amorphous InGaZnO4, O atom (bonded to 2 Ga and 1 Zn; 2.94 Å from the defect) at an O vacancy holding one H (charge +1; as H on metal; the missing O was bonded to 1 In and 3 Ga; nearest metals Ga at 2.0 Å, Ga at 2.3 Å, Ga at 2.4 Å, In at 2.5 Å and Ga at 3.7 Å); HSE06 on r2SCAN geometries (remark: such values missed their lab check; a learned potential made the glass); ¹⁷O NMR quadrupolar coupling parameter C_Q: 5.43 MHz